crystal  space group  method  hyperbolic window width [eV]  average imaginary part of the interband relative permittivity (800–2500 nm)
orthorhombic Al3Ag5Sr2  Ibam, orthorhombic  r2SCAN  0.00  48
orthorhombic TaLuB4  Immm, orthorhombic  r2SCAN  0.00  32
tetragonal GaNi2Ti2  P4_2/mnm, tetragonal  r2SCAN  0.00  41
rhombohedral Ga3Au6La2  R-3c, rhombohedral  r2SCAN  0.00  48